DFT results

orthorhombic ZnPb2TeF4 (space group Pmn21, No. 31)
functional: r2SCAN
density: 6.94 g/cm³
cohesive energy: 3.64 eV/atom

orthorhombic ReScMgN4 (space group Cmcm, No. 63)
functional: r2SCAN
density: 5.80 g/cm³
cohesive energy: 5.57 eV/atom